With PBEsol, we obtain for MgNi2Al [Fm-3m] an energy of formation of -0.40 eV/atom.
Calculations on LiBiSe2 [P3m1] with AFQMC on cohesion (against r²SCAN+rVV10) yield a correction by AFQMC to the cohesive energy of -0.02 eV per atom.
Calculations on ordered MnSe0.5S0.5 [Pmma] with r2SCAN yield a bulk modulus of 17 GPa.
Calculations on Cu2ZnGe2 [P-3m1] with r2SCAN yield a density of 6.80 g/cm³, a cohesive energy of 3.33 eV/atom and a states at Fermi level of 0.227 per eV per atom.
With HSE06+D3, we obtain for Ti2SeS2 [C2/m] (remark: the magnetic order is undecided) a net moment of 0.01 μB/atom.
Calculations on the (001) Re3Se4F surface [P-1] with r²SCAN+rVV10 yield a surface energy of 0.21 J/m2.
With r2SCAN, we obtain for the (001) Mn2SiO5 surface [I4_1/a] a surface energy of 0.89 J/m2.
Calculations on the (01-18) BaCa2MnPHF4 surface [R-3m] with r2SCAN yield a surface energy of 0.38 J/m2.